Computed values

DD-PBE0 on HSE06 geometries predicts that interstitial Mg in diamond cubic Si [Fd-3m] (charge +1, spin 1/2, about Td symmetry, nucleus: Si with 4 Si at 2.36 Å, 4.73 Å from the atom with the most spin, mean of 4 alike) (remark: probably depends on the cell's size; sensitive to the k-mesh; the isotropic part lacks core polarization) has a ²⁹Si isotropic hyperfine coupling constant of -24.9 MHz and an A_dip(²⁹Si) (A∥ = A_iso + 2A_dip) of -0.33 MHz.
DD-PBE0 predicts that H in an interstitial position in amorphous In-Ga-Sn-Zn oxide (In:Ga:Sn:Zn = 2:1:1:2) (remark: a learned potential made the glass; not checked against measurements; in r2SCAN it would probably ionise first at some sites) has a standard deviation over sites of the lowest single-hop migration barrier for H moving between metal atoms, charge state -1 of 0.27 eV.
optB88-vdW//rev-vdW-DF2 gives the reaction Ir(EtCp)(cod)(g) + 13/12 HCHO(g) → Ir(s) + 13/6 cyclo[C(CHCH3)CHCHCHCH](g) + 11/12 CH4(g) + 13/12 H2O(g) (cod: 1,5-cyclooctadiene) (remark: this method missed its lab check, putting depositions too far uphill) a reaction energy (electronic) of -0.03 eV, a ΔG at 200 °C with each gas at 1 bar of -2.09 eV, a ΔG at 300 °C with each gas at 1 bar of -2.49 eV and a ΔG at 400 °C with each gas at 1 bar of -2.89 eV.
HSE06 predicts that Y on Mg's site in MgZn7Se8 [F-43m] (an ordered alloy, with the pure elements as reservoirs) (remark: a hybrid suits this metal reservoir poorly; not checked against measurements) has a formation energy (EF = Eg/2) of -0.81 eV, a q minimizing the formation energy E_f(q) at EF = Eg/2 above the VBM of 1 e and a formation energy at the VBM for charge state +1 of -2.06 eV.
HSE06 predicts that titanium on the gallium site (Ti_Ga) in CuAu-I ordered InGaAs2 (net spin 0 μB at charge +1 and 1 μB at charge 0) (remark: such values missed their lab check) has a ΔE_rel at q = +1, initial geometry q = 0 of 0.16 eV, a S (q = +1, from the q = 0 geometry) of 7.2, a ħω_eff, charge state q = +1, along the +1/0 configuration coordinate of 21 meV, a ΔE_rel at q = 0, initial geometry q = +1 of 0.16 eV, a S (q = 0, from the q = +1 geometry) of 7.3 and a ħω_eff, charge state q = 0, along the +1/0 configuration coordinate of 21 meV.
ωB97M-V/C-PCM//B3LYP-D4 gives aq. Br2 oxidation of AlCl2(H2O)-SbH2 (Al-Sb bond, AlSb cluster model) (3 further explicit waters, etchant at 1 mol/L, one-step oxidation) (remark: this method missed its lab check; no saddle was found, so a constrained structure stands in for it; includes the metal's uptake of water; the metal may hold too few waters) a Gibbs energy of the transition state relative to the separated reactants (Sb-Br forms, Al-Sb breaks and Br-Br breaks, 25 °C) of -5.0 kJ/mol.
PBEsol gives the band of the Si-O stretch of OH bonded to Si (mixed with the motion of the slab's own bonds; one mode per cell) at the reacting site before the step O-HfBr3* + H2S → O-HfBr2(SH)* + HBr (earlier: HfBr4 binds at O-H and loses Br as HBr) on α-cristobalite SiO2(101) with 4.9 single silanols per nm² (1.6 nm² cell) (remark: such values missed their lab check in r2SCAN+rVV10) a harmonic vibrational wavenumber ν̃ of 945 cm^-1.
r2SCAN predicts that a Zn atom (bonded to 4 O; 3.72 Å from the defect) at interstitial H (charge -1; as a hydroxyl; nearest metals Ga at 2.4 Å, Ga at 2.4 Å, Ga at 2.6 Å, Ga at 2.9 Å and Ga at 3.0 Å) in amorphous Ga-Zn-O with Ga:Zn = 2:1 (remark: such values missed their lab check; a learned potential made the glass; metals trap two of the electrons; includes a lasting rearrangement of the glass) has a QCC C_Q for Zn-67 of 33.7 MHz and an electric field gradient asymmetry parameter of 0.39.
HSE06 on r²SCAN+rVV10 geometries gives layered hexagonal ZnS doped with 33.3 cat% Cd, held flat (stress-free, one quasi-random Zn32Cd16S48 cell) (remark: this method missed its lab check) a calculated VBM–CBM gap (counting any defect levels) of 2.5 eV.
r2SCAN predicts that an O atom (bonded to 1 In and 3 Zn; 2.82 Å from the defect) at interstitial H (charge -1; as H on metal; nearest metals Zn at 1.7 Å, In at 1.8 Å, Zn at 2.7 Å, Zn at 2.8 Å and Zn at 3.0 Å) in amorphous oxide with a metal composition of In:Ga:Zn = 2:1:3 (remark: such values missed their lab check; a learned potential made the glass; usually not the lowest form at this charge; includes a lasting rearrangement of the glass) has a nuclear quadrupole coupling constant C_Q of ¹⁷O of -3.18 MHz and an electric field gradient asymmetry parameter of 0.77.
rev-vdW-DF2 predicts that the reaction iPr-amd* → CH3CH(CH3)NCCH3* + CH3CH(CH3)N* on Al/Cu-terminated η2-CuAl(001) (axes b < c < a) (iPr-amd: N,N'-diisopropylacetamidinate) (remark: not checked against measurements) has a ΔE of reaction with adsorbates at infinite separation of 0.15 eV.
ωB97M-V//ωB97X-D3(BJ) gives gaseous MoF4(hmds) (name: (bis(trimethylsilyl)amido)tetrafluoromolybdenum) (remark: not checked against measurements) an EA_ad of 2.82 eV.